[PBEsol] CaNi₂Ge₂ (calcium nickel germanide) [I4/mmm], (100) surface, 8.1 Å film: E_vac − E_F = 4.2 eV
[vdW-DF-C09] Y2Sc6AlInN10 [P1] (remark: doubtful: it includes the strain energy of another functional's geometry): ΔH_f = -2.0 eV/atom